DFT results

Within MACE-MPA-0 (machine-learned potential), SbGaSO6 (P312) is found to have a formation energy per atom of -1.3 eV per atom.

Na3Cd2Cl7 (I4/mmm) was studied in SevenNet-0 (machine-learned potential), where its formation energy per atom equals -1.4 eV per atom.

Within rev-vdW-DF2, CaAu2Al (R-3m) (remark: doubtful: it includes the strain energy of another functional's geometry) is found to have a formation energy per atom of -0.6 eV per atom.

Within WC, LiLuSi2O6 (R-3) is found to have a formation energy per atom of -2.9 eV per atom.

Within r2SCAN meta-GGA, TaFePtPd (I-4m2) is found to have a formation energy per atom of -0.4 eV per atom.

Within DFT (PBEsol), Sn3SiCGe3 (Amm2) is found to have a formation energy per atom of 0.5 eV per atom.

AgCuO2 (Pmmm) was studied in r2SCAN meta-GGA, where its formation energy per atom equals -0.5 eV per atom.

Within rMS-RPBEl, Cu2Au (Immm) (remark: doubtful: it includes the strain energy of another functional's geometry) is found to have a formation energy per atom of -0.1 eV per atom.

ordered CaCuSi0.5Ge0.5 (P-6m2) was studied in mBEEF (remark: doubtful: it relaxed to a cell whose proportions differ from the given one's by over 8%), where its formation energy per atom equals -0.4 eV per atom.

Within AM05, PbGe7 (P3m1) (remark: doubtful: it includes the strain energy of another functional's geometry) is found to have a formation energy per atom of 0.1 eV per atom.

Within r2SCAN meta-GGA, CaMg2N2O8 (P-3) is found to have a formation energy per atom of -1.4 eV per atom.

Pb3Zn2SeTe4 (R3m) was studied in PET-OMAD-S (machine-learned potential), where its formation energy per atom equals -0.3 eV per atom.

Within SevenNet-0+D3(BJ) (machine-learned potential), LaBiAl2O6 (Imm2) is found to have a formation energy per atom of -2.8 eV per atom.

Mo2IrNi (P4/mmm) was studied in PET-OMat-S (machine-learned potential), where its formation energy per atom equals -0.1 eV per atom.

ordered WTaS3.5Se0.5 (P3m1) was studied in rVV10, where its formation energy per atom equals -0.9 eV per atom.

Hf3Te2 (I4/mmm) was studied in DFT-LDA, where its formation energy per atom equals -0.6 eV per atom.